LuPdAs (P-62m, #189); r2SCAN meta-GGA; modulus of rigidity (G) 51.4 GPa; Young's modulus 135 GPa
trigonal Cs3Bi2Cl9 (P-3m1); r2SCAN meta-GGA; density 3.88 g/cm³; energy relative to competing phases -10 meV/atom; E_coh 3.03 eV atom⁻¹ [experiment: Cs3Bi2Cl9 (Pnma): density = 3.848 g/cm³ (298 K)]
CsNaTiO3 (Cmcm, #63); HSE06 hybrid DFT; calculated smallest valence-to-conduction band separation at the same k-point 5.29 eV; density 4.36 g/cm³; energy relative to competing phases 12 meV/atom
CaLaNiN2 (Cmcm, #63); r2SCAN meta-GGA; heat of formation -0.94 eV atom⁻¹